When the reaction O-H* + MoCl5 → O-MoCl4* + HCl at a full inhibitor layer of (dimethylamino)trimethylsilane (bound by SiMe3(NMe2) + H* → SiC3H9* + C2H7N; 0.7 per nm²) on methylated amorphous SiO₂ with 2.8 Si-CH₃/nm² and 1.4 OH/nm² (model of SiOCH) (surface cell area 1.45 nm², p = 10 Pa) is calculated with transition-state theory on rev-vdW-DF2//r²SCAN+rVV10 (remark: not checked against measurements; one patch of a glass that a learned potential made; the slab may have a lower form; with estimated vibrations), the base-10 logarithm of the per-site net rate in s⁻¹ at 250 °C, assuming no competing reactions is -16.2, the base-10 logarithm of the per-site net rate in s⁻¹ at 400 °C, assuming no competing reactions is -12.8 and the base-10 logarithm of the per-site net rate in s⁻¹ at 550 °C, assuming no competing reactions is -10.6.